First-principles data

We ran r2SCAN+rVV10 on the (10-1) surface of CdAsO2Cl (space group P21/m) (remark: about 1.4 eV more on a face of like energy; the crystal distorts in a learned potential) and found that its electron affinity (semilocal DFT) is 2.60 eV and its IE (semilocal DFT) is 5.68 eV.
We ran r2SCAN+rVV10 on tetragonal Ag2BaTlTe4 (space group I4mm) and found that its modulus of rigidity is 17 GPa and its Young's modulus (Y) is 44 GPa.
When the (11-21) facet of Fe-langasite NbFe3Ba3Si2O14 is calculated with r2SCAN+U, the surface formation energy is 1.0 J m-2.
We ran r2SCAN+rVV10 on orthorhombic GaZnCuSe3 (space group C2221) and found that its volume per atom is 22 Å³/atom.